[PET-OMATPES, in a cluster expansion on structures that the potential relaxed and DFT didn't] Cu3Mn4ThO12 (space group Im-3), pair: Cu Mn (remark: or higher): T for full site disorder (MLIP-based CE) = 4000 K
[PET-OMATPES, in a cluster expansion on structures that the potential relaxed and DFT didn't] Fe2Ir2Al (space group I4/mmm), pair: Al Fe (remark: or higher): T for full site disorder (MLIP-based CE) = 4000 K